## Na<sub>4</sub>SnS<sub>4</sub> (sodium tetrathiostannate) (P-42<sub>1</sub>c, No. 114), (001) slab, film thickness 3.5 Å
DFT (PBE) results
ionization potential (IP): 5.33 eV

## SSeZr (P3m1, No. 156), two-dimensional (2D) nanosheet, 5 ML
HSE06@PBE results
remark: doubtful
ionization potential (IP): 6.21 eV

## S<sub>3</sub>SeSn<sub>2</sub> (Cm, No. 8), two-dimensional (2D) nanosheet, layer number N = 1
PBEsol+D3(BJ) results
remark: doubtful
ionization potential (IP): 6.25 eV

## (010) AsIn<sub>2</sub>Sb surface (Cm, No. 8), film thickness 13.4 Å
DFT (PBEsol) results
ionization potential (IP): 4.68 eV